Q: What does SevenNet-0+D3(BJ) (machine-learned potential) give for tetragonal Sr2Ca2PBiO (space group No. 107)?
A: The isotropic shear modulus μ (Hill approximation) is 21.76 GPa, the Young's modulus (Voigt–Reuss–Hill average) is 56.80 GPa, the C11 is 86.44 GPa, the C12 is 36.28 GPa, the C13 is 32.78 GPa and the C33 is 65.69 GPa.

Q: What does MACE-MPA-0 (machine-learned potential) give for orthorhombic Co2Ni3Cu2Al7 (space group No. 38)?
A: The isotropic shear modulus μ (Hill approximation) is 67.32 GPa, the Young's modulus (Voigt–Reuss–Hill average) is 177.8 GPa, the Poisson's ratio (Voigt–Reuss–Hill average) is 0.321, the longitudinal sound velocity v_l (polycrystalline) is 6.541 km/s, the transverse elastic wave velocity in the polycrystal is 3.360 km/s and the Debye temperature (elastic) is 487.6 K.

Task: estimate the SevenNet-l3i5 (machine-learned potential) result for ScNbO4 (space group Cmmm).
Answer: isotropic shear modulus μ (Hill approximation) 81.14 GPa, Young's modulus (Voigt–Reuss–Hill average) 212.5 GPa, Poisson's ratio (Voigt–Reuss–Hill average) 0.309, longitudinal sound velocity v_l (polycrystalline) 8.047 km/s, transverse elastic wave velocity in the polycrystal 4.229 km/s and Debye temperature (elastic) 609.7 K

Q: What does SevenNet-0 (machine-learned potential) give for Nb5Mn4Ru (space group P4/mmm)?
A: The isotropic shear modulus μ (Hill approximation) is 38.08 GPa, the Young's modulus (Voigt–Reuss–Hill average) is 108.1 GPa, the C11 is 316.8 GPa, the C12 is 188.5 GPa, the C13 is 180.9 GPa and the C33 is 284.3 GPa.

Q: What does PET-OMat-S (machine-learned potential) give for tetragonal Ca2NiO3F (space group No. 129)?
A: The isotropic shear modulus μ (Hill approximation) is 42.58 GPa, the Young's modulus (Voigt–Reuss–Hill average) is 112.3 GPa, the C11 is 173.6 GPa, the C12 is 58.39 GPa, the C13 is 74.83 GPa and the C33 is 165.0 GPa.

Task: estimate the PET-MAD-S 1.6 (machine-learned potential) result for Hf2In2C (space group R-3m).
Answer: isotropic shear modulus μ (Hill approximation) 56.54 GPa, Young's modulus (Voigt–Reuss–Hill average) 142.1 GPa, C11 203.1 GPa, C12 44.07 GPa, C13 35.97 GPa and C33 238.2 GPa

Task: estimate the MACE-MPA-0 (machine-learned potential) result for MnCuNi2Al4 (space group P4/mmm).
Answer: isotropic shear modulus μ (Hill approximation) 57.36 GPa, Young's modulus (Voigt–Reuss–Hill average) 149.0 GPa, C11 239.2 GPa, C12 47.51 GPa, C13 111.7 GPa and C33 123.4 GPa

Task: estimate the PBEsol result for Cd3PbTe4 (space group P-43m).
Answer: isotropic shear modulus μ (Hill approximation) 4.61 GPa, Young's modulus (Voigt–Reuss–Hill average) 13.27 GPa, C11 44.11 GPa, C12 33.19 GPa and C44 4.11 GPa